Calculated properties

SrCaAlAsO6 in Cm was studied in DFT-r2SCAN, where its E_form equals -2.69 eV atom⁻¹.